Simulation summary

Task: estimate the SG4 result for N2S7 in P-1 (remark: doubtful).
Answer: electron effective mass 1.64 m₀

Task: estimate the HSE06 result for MgAg2SiO4 in I-4 (external pressure of 4 GPa).
Answer: electron effective mass 0.40 m₀

Q: What does PBEsol give for AlCsSe2 in C2/c (remark: doubtful: two programs disagree under PBEsol)?
A: The electron effective mass is 0.26 m₀.

Q: What does r²SCAN give for ordered PbS0.25Se0.5Te0.25 in C2/m (remark: doubtful)?
A: The electron effective mass is 0.16 m₀.

Q: What does rev-vdW-DF2 give for PdPt5S12 in C2/m (+0.8% uniaxial deformation along [100])?
A: The electron effective mass is 0.29 m₀.

Task: estimate the r²SCAN result for Al4PAsBiSb in Pm (remark: doubtful).
Answer: electron effective mass 0.17 m₀

Q: What does r²SCAN give for Sc2GeO5 in C2/c (+1% uniaxial deformation along [010])?
A: The electron effective mass is 0.93 m₀.

Q: What does PBEsol give for Ga2BaSe4 in Cccm ((010)-plane biaxial strain: +2.25%)?
A: The electron effective mass is 0.38 m₀.

Task: estimate the LDA result for K2PdSe2 in Cmc21.
Answer: electron effective mass 0.60 m₀

Task: estimate the r²SCAN result for Sc2AsSbO8 in Cmmm.
Answer: electron effective mass 0.36 m₀

Task: estimate the MS-B86bl result for SrO2 in C2/c (+2.25% shear, axes [010] and [001]) (remark: doubtful: the differences between the cells may be largely numerical noise or rounding).
Answer: electron effective mass 1.04 m₀

Task: estimate the r²SCAN result for ordered In0.25Ga0.75N in R3m.
Answer: electron effective mass 0.12 m₀

Task: estimate the PBEsol result for Sb2O3 in P63mc (external pressure of 12 GPa).
Answer: electron effective mass 0.27 m₀

Task: estimate the PBEsol result for Pb4GaTaO8 in Cmmm.
Answer: electron effective mass 0.33 m₀

Q: What does revTPSS give for SnMg2O4 in Cmc21?
A: The electron effective mass is 0.29 m₀.

Task: estimate the r²SCAN result for CsMg2Ca2As3 in Pmmm.
Answer: electron effective mass 0.21 m₀

Task: estimate the LDA result for ordered Ga0.75Al0.25Se0.625S0.375 in P3m1.
Answer: electron effective mass 0.60 m₀

Task: estimate the WC result for ordered Mg0.5Hg0.5GeP2 in I-4.
Answer: electron effective mass 0.10 m₀

Task: estimate the PBEsol result for Al5In2P7 in R3m (in the unit cell of Ga2Al5P7).
Answer: electron effective mass 0.34 m₀

Task: estimate the r²SCAN result for InAlN2 in P3m1.
Answer: electron effective mass 0.18 m₀

Q: What does r²SCAN+D3(BJ) give for Sb4TeSe3Cl4 in P3m1 ((0001)-plane biaxial strain: -0.8%)?
A: The electron effective mass is 0.26 m₀.

Task: estimate the rVV10 result for C6H8O4 in P1 (external pressure of 3 GPa) (remark: doubtful).
Answer: electron effective mass 2.40 m₀

Q: What does PBEsol give for CsGeSbI6 in P312?
A: The electron effective mass is 0.53 m₀.

Q: What does PBEsol give for BiPbAsS5 in P-1 (remark: doubtful)?
A: The electron effective mass is 0.52 m₀.